DFT results

formula  space group  system  expt.  method  calculated band gap [eV]
Ru<sub>6</sub>CoIr  Pm-3  -  -  GAM  0.00
P<sub>2</sub>TeSe<sub>8</sub>  C2/m  using the P<sub>2</sub>TeS<sub>8</sub> cell parameters  -  HSE06+D3  0.78
Mg<sub>2</sub>AgO<sub>6</sub>Cl  R3  -  -  hybrid DFT (HSE06)  0.00
C<sub>4</sub>H<sub>12</sub>Si  Pnma  pressure: 2 GPa  -  r²SCAN+rVV10  6.62
GeBiTe3  R-3  -  -  B1WC  1.01
LaIrCoO<sub>6</sub>  P312  pressure: 8 GPa  -  BLYP  0.00
Ni<sub>2</sub>CoPb  F-43m  using the Ni<sub>2</sub>CoSn cell parameters  -  DFT-PBEsol  0.00
Pb<sub>3</sub>HgSSe<sub>3</sub>  Cm  -  -  DFT (r2SCAN)  0.72
RuAgF<sub>6</sub>  R-3  +1.2% [0001] uniaxial strain  -  PBEsol0  3.02
Ge<sub>7</sub>Si  P-4m2  -2.4% (001) biaxial strain  -  GW (G0W0 from PBE)  0.61
NaAlSiO<sub>4</sub>  I-4  -  -  HSEsol  6.72
Rb<sub>3</sub>NbCO<sub>8</sub>  Cm  -  -  DFT (LDA)  3.48
HfMo<sub>2</sub>VN<sub>4</sub>  Cm  -  -  hybrid DFT (HSE06)  0.00
wurtzite AlSb  -  -  AlSb (F-43m): band gap 1.65 eV (300 K)  revTPSS  1.13
SrAu2Ga2  Fddd  -  -  DFT (LDA)  0.00
GaVO<sub>4</sub>  P2/c  -  -  SCAN+rVV10  1.81
LaAlTiO5  C2/c  +3% biaxial strain in the (001) plane, other dimensions held  -  hybrid DFT (HSE06)  5.19
MgHg2S2Se  Cmc21  -  -  hybrid DFT (HSE06)  1.53
GaBN2  P-4m2  -1% uniaxial strain along [110]  -  hybrid DFT (HSE06)  4.30
LaMoN<sub>3</sub>  Ama2  using the YMoN<sub>3</sub> cell parameters  -  DD-r²SCANH  2.09
CrPt5  Pm  -  -  HSE03  0.00
CdAsP  C2  -  -  hybrid DFT (HSE06)  0.00
TaFeCo4  F-43m  -  -  hybrid DFT (HSE06)  0.00
CaZn<sub>2</sub>Ga  R-3m  -  -  hybrid DFT (HSE06)  0.00
Ti<sub>3</sub>Ru<sub>2</sub>Ir  I4/mmm  I4/mmm-ordered, unlike-pair fraction 67%  -  OFR2  0.00
CuNiS<sub>2</sub>  P6<sub>3</sub>/mmc  -  -  TASK  0.00
In<sub>2</sub>SnGeTe<sub>4</sub>  P1  -  -  TM  0.00
cubic Cs₂NaRhF₆  No. 225  -  -  WC  1.85
ZnAlNO  Pmc2<sub>1</sub>  -  -  DD-PBE0  3.85
MgMoS4  P2/c  -  -  hybrid DFT (HSE06)  0.00
FeIr<sub>2</sub>Ga<sub>3</sub>  P4/mmm  using the FeCo<sub>2</sub>Ga<sub>3</sub> cell parameters  -  DFT (LDA)  0.00
Ti<sub>4</sub>CoHg  P4/mmm  -  -  WC  0.00